Task: estimate the transition-state theory on r²SCAN+rVV10 result for Ni/Ru(0001) (single adatom, 1.5% biaxial compression) (remark: not checked against measurements).
Answer: jump rate per path along the easiest diffusion direction at 25 °C 4.8e+08 s⁻¹, jump rate per path along the easiest diffusion direction at 100 °C 2.8e+09 s⁻¹, jump rate per path along the easiest diffusion direction at 250 °C 2.2e+10 s⁻¹ and jump rate per path along the easiest diffusion direction at 400 °C 6.7e+10 s⁻¹

Q: What does transition-state theory on PBEsol with r²SCAN+rVV10's prefactor give for a single Mo adatom on the W(100) surface (remark: the same calculation in r2SCAN+rVV10 missed its lab check on barriers)?
A: The jump rate per path along the easiest diffusion direction at 25 °C is 1.6e-18 s⁻¹, the jump rate per path along the easiest diffusion direction at 100 °C is 2.1e-12 s⁻¹, the jump rate per path along the easiest diffusion direction at 250 °C is 2e-05 s⁻¹ and the jump rate per path along the easiest diffusion direction at 400 °C is 0.15 s⁻¹.

Task: estimate the transition-state theory on PBEsol with r²SCAN+rVV10's prefactor result for a single V adatom on the Cu(110) surface (remark: the same calculation in r2SCAN+rVV10 missed its lab check on barriers; the adatom is metastable, as it's lower once it enters or rearranges the surface).
Answer: jump rate per path along the easiest diffusion direction at 25 °C 2.2e+09 s⁻¹, jump rate per path along the easiest diffusion direction at 100 °C 8.8e+09 s⁻¹, jump rate per path along the easiest diffusion direction at 250 °C 4.3e+10 s⁻¹ and jump rate per path along the easiest diffusion direction at 400 °C 1.1e+11 s⁻¹

Task: estimate the transition-state theory on r²SCAN+rVV10 result for a single Pt adatom on 1.5% biaxially tensile-strained Ag(111) (remark: not checked against measurements; only a scale, as the barrier is under 3 kT).
Answer: jump rate per path along the easiest diffusion direction at 25 °C 1.9e+11 s⁻¹, jump rate per path along the easiest diffusion direction at 100 °C 3e+11 s⁻¹, jump rate per path along the easiest diffusion direction at 250 °C 5.1e+11 s⁻¹ and jump rate per path along the easiest diffusion direction at 400 °C 6.9e+11 s⁻¹

Task: estimate the transition-state theory on PBEsol with r²SCAN+rVV10's prefactor result for Co/Au(111) (single adatom, 1.5% biaxial compression) (remark: not checked against measurements; only a scale, as the barrier is under 3 kT).
Answer: jump rate per path along the easiest diffusion direction at 250 °C 2e+11 s⁻¹ and jump rate per path along the easiest diffusion direction at 400 °C 3.6e+11 s⁻¹

Q: What does transition-state theory on PBEsol give for a single C adatom on the Al(110) surface (remark: the same calculation in r2SCAN+rVV10 missed its lab check on barriers; the prefactor is assumed, and may be tenfold off)?
A: The jump rate per path along the easiest diffusion direction at 25 °C is 1700 s⁻¹, the jump rate per path along the easiest diffusion direction at 100 °C is 180000 s⁻¹, the jump rate per path along the easiest diffusion direction at 250 °C is 3.9e+07 s⁻¹ and the jump rate per path along the easiest diffusion direction at 400 °C is 8.3e+08 s⁻¹.

Q: What does transition-state theory on r²SCAN+rVV10 give for an isolated Nb atom adsorbed on the basal plane of single-layer 1T-SnS₂ (remark: this method missed its lab check on barriers; a lower route may have been missed)?
A: The jump rate per path along the easiest diffusion direction at 25 °C is 3.5e-07 s⁻¹, the jump rate per path along the easiest diffusion direction at 100 °C is 0.0027 s⁻¹, the jump rate per path along the easiest diffusion direction at 250 °C is 71 s⁻¹ and the jump rate per path along the easiest diffusion direction at 400 °C is 20000 s⁻¹.

Task: estimate the transition-state theory on HSE06//r²SCAN+rVV10 with r²SCAN+rVV10's prefactor result for one S adatom on adsorbate-free wurtzite ZnO(101̄0) (remark: the same calculation in r2SCAN+rVV10 missed its lab check on barriers; assumes that the spin changes freely along the path).
Answer: jump rate per path along the easiest diffusion direction at 25 °C 1.2e-16 s⁻¹, jump rate per path along the easiest diffusion direction at 100 °C 8.2e-11 s⁻¹, jump rate per path along the easiest diffusion direction at 250 °C 0.00039 s⁻¹ and jump rate per path along the easiest diffusion direction at 400 °C 2.0 s⁻¹

Task: estimate the transition-state theory on r²SCAN+rVV10 result for a single Mo adatom on Ti(0001) under 3% of biaxial compression (remark: not checked against measurements; probably depends on the cell's size; functionals disagree on its spin; the clean slab's structure differs between functionals; the prefactor is assumed, and may be tenfold off; only a scale, as the barrier is under 3 kT).
Answer: jump rate per path along the easiest diffusion direction at 25 °C 1.3e+12 s⁻¹, jump rate per path along the easiest diffusion direction at 100 °C 2.2e+12 s⁻¹, jump rate per path along the easiest diffusion direction at 250 °C 4.5e+12 s⁻¹ and jump rate per path along the easiest diffusion direction at 400 °C 7e+12 s⁻¹

Task: estimate the transition-state theory on rev-vdW-DF2 with r²SCAN+rVV10's prefactor result for a single Au adatom on graphene under 3% of biaxial tension (remark: the same calculation in r2SCAN+rVV10 missed its lab check on barriers; only a scale, as the barrier is under 3 kT).
Answer: jump rate per path along the easiest diffusion direction at 25 °C 1.4e+11 s⁻¹, jump rate per path along the easiest diffusion direction at 100 °C 1.8e+11 s⁻¹, jump rate per path along the easiest diffusion direction at 250 °C 2.6e+11 s⁻¹ and jump rate per path along the easiest diffusion direction at 400 °C 3.1e+11 s⁻¹